PbLuO2Cl (space group P21/m)
functional: r²SCAN
magnetic moment: 0.0 μB/atom

BeGaAsTe (space group Pca21)
functional: r²SCAN
magnetic moment: 0.0 μB/atom

Cr2O3 (space group R-3)
functional: r²SCAN+U
magnetic moment: 1.2 μB/atom

YbLu2Te4 (space group Cmmm)
functional: r²SCAN+rVV10
remark: the magnetic order is undecided
magnetic moment: 0.0 μB/atom

CaAlN (space group P4/nmm)
functional: r²SCAN
magnetic moment: 0.0 μB/atom

Cs2NaTlW2O8 (space group P-3m1)
functional: HSE06
magnetic moment: 0.0 μB/atom

RbAuO (space group I4/mmm)
functional: HSE06
magnetic moment: 0.0 μB/atom

BaMgZnP2 (space group P-3m1)
functional: r²SCAN
magnetic moment: 0.0 μB/atom